Ga2GeTe in Pmn21, No. 31 | r²SCAN (remark: doubtful: the gap is so narrow that the bands may be crossed or inverted) | calculated E_g 0.06 eV
Cd2Mg4Se3Te3 in P3m1, No. 156 | GGA-PBEsol | calculated E_g 0.71 eV